First-principles data

crystal & space group & case & functional & energy in PBEsol above the mixture of its competing phases [meV per atom] \\
\hline
Au$_2$Ta$_6$C$_3$ & R$\bar{3}$m, rhombohedral & compare: mixture & PBEsol against the same mixture relaxed again & 4 \\
AlMn$_3$C & Pm$\bar{3}$m, cubic & compare: mixture & PBEsol against the same mixture relaxed again & -57 \\